Calculated properties

rev-vdW-DF2 gives CH₃ adsorbed on the W(110) surface a ΔE_ZPE,ads of 0.09 eV, a net adsorbate charge (Bader partitioning of the electron density) of -0.52 e, an adsorption-induced work function shift Δφ for a surface area of 1.14 nm² per adsorbate of -0.32 eV and a wavenumber of the stiffest harmonic adsorbate mode of 2771 1/cm.
rev-vdW-DF2 gives MoO₂Br₂ adsorbed on the Si-terminated (112) surface of tetragonal MoSi₂ (remark: some starts fell apart, so it may be short-lived) a ΔE_ZPE,ads of 0.02 eV, a net adsorbate charge (Bader partitioning of the electron density) of -1.99 e, an adsorption-induced work function shift Δφ for a surface area of 1.24 nm² per adsorbate of 0.59 eV and a wavenumber of the stiffest harmonic adsorbate mode of 650 1/cm.
rev-vdW-DF2 gives CH₂CHCCH adsorbed on CoAl(110) exposing both Al and Co atoms a ΔE_ZPE,ads of 0.01 eV, a net adsorbate charge (Bader partitioning of the electron density) of -1.63 e, an adsorption-induced work function shift Δφ for a surface area of 0.91 nm² per adsorbate of -0.80 eV and a wavenumber of the stiffest harmonic adsorbate mode of 3044 1/cm.
rev-vdW-DF2 gives SiH2I2 adsorbed on Si-terminated NiSi2(111) a ΔE_ZPE,ads of 0.01 eV, a net adsorbate charge (Bader partitioning of the electron density) of 0.01 e, an adsorption-induced work function shift Δφ for a surface area of 1.15 nm² per adsorbate of -0.23 eV and a wavenumber of the stiffest harmonic adsorbate mode of 2188 1/cm.